{"formula": "tungsten carbide", "sg": "P6_3mc", "xc": "AM05", "density of electronic states g(E) within roughly 0.2 eV on either side of the Fermi level [states/eV per atom]": 0.436}
{"formula": "LaCoP", "sg": "P2_13", "xc": "GGA-PBE", "V/N [Å³ per atom]": 18.8}